DFT results

SCAN gives NiRu₇ (P6̄m2, hexagonal) a density of states within about 0.2 eV of the Fermi level of 1.057 states/eV per atom.

HSE06 hybrid DFT gives SnTe3 (P4/nmm) a density of states within about 0.2 eV of the Fermi level of 0.382 states/eV per atom, a shear modulus (Hill average) of 14.34 GPa, a Young's modulus (Hill average) of 38.90 GPa, an elastic constant C11 of 83.37 GPa, an elastic constant C12 of 60.82 GPa and an elastic constant C13 of 25.08 GPa.

SCAN gives VIn4 (Im-3m) a density of states within about 0.2 eV of the Fermi level of 0.395 states/eV per atom, a spin polarisation near the Fermi level of -65.67 % and a largest spin moment on one atom of 0.883 μB.

r2SCAN meta-GGA predicts that Sc₂In (I4/mmm, tetragonal) has a density of states within about 0.2 eV of the Fermi level of 1.124 states/eV per atom and a mean Fermi velocity of 2.353 10⁵ m/s.

OFR2 predicts that CoPt₂Pd₃ (R32, rhombohedral) has a density of states within about 0.2 eV of the Fermi level of 1.305 states/eV per atom, a spin polarisation near the Fermi level of -47.39 % and a largest spin moment on one atom of 2.155 μB.

r2SCAN meta-GGA predicts that Hf6VSb2 (P-62m) (at 6 GPa) has a density of states within about 0.2 eV of the Fermi level of 0.689 states/eV per atom.

DFT-LDA gives Mg₄Ni₃In (P4/mmm, tetragonal) a density of states within about 0.2 eV of the Fermi level of 0.456 states/eV per atom.

r2SCAN meta-GGA gives CaAg₂Ge₂ (I4/mmm, tetragonal) (ε_biax = +4.5% in the (001) plane, all other strains zero) a density of states within about 0.2 eV of the Fermi level of 0.309 states/eV per atom, an energy relative to the unstrained cell of 34.74 meV/atom and a mean in-plane stress, positive in tension of 5.574 GPa.

DFT (PBEsol) gives TiV2NiSi2 (R-3m) (remark: doubtful: the average over energy may be far from the value at the Fermi level itself, and can even change the other way) a density of states within about 0.2 eV of the Fermi level of 1.084 states/eV per atom.

DFT (PBEsol) predicts that Zr₃VAu₂ (Cm, monoclinic) has a density of states within about 0.2 eV of the Fermi level of 0.887 states/eV per atom.

r2SCAN meta-GGA gives Hf₈Cr (I4/mmm, tetragonal) a density of states within about 0.2 eV of the Fermi level of 1.423 states/eV per atom.

PBEsol+SOC predicts that CoNi2Li (P4/mmm) (on the lattice of CoNi2Zn) has a density of states within about 0.2 eV of the Fermi level of 0.795 states/eV per atom, a largest spin moment on one atom of 1.636 μB and a largest orbital moment on one atom, in size of 0.075 μB.

DFT (PBEsol) predicts that WV₄ (I4/m, tetragonal) has a density of states within about 0.2 eV of the Fermi level of 1.380 states/eV per atom.

MS2 gives Hg₅Sn₃ (P4/mmm, tetragonal) (remark: doubtful) a density of states within about 0.2 eV of the Fermi level of 0.414 states/eV per atom.

SCAN predicts that Fe3Ni (Cmmm) has a density of states within about 0.2 eV of the Fermi level of 0.707 states/eV per atom, a mean Fermi velocity of 3.926 10⁵ m/s, a spin polarisation near the Fermi level of -55.05 % and a largest spin moment on one atom of 2.727 μB.

r2SCAN meta-GGA predicts that Ti3Ga (I4/mmm) (+3% biaxial strain in the (001) plane, other dimensions held) has a density of states within about 0.2 eV of the Fermi level of 0.874 states/eV per atom, a mean Fermi velocity of 2.525 10⁵ m/s, an energy relative to the unstrained cell of 22.51 meV/atom and a mean in-plane stress, positive in tension of 7.648 GPa.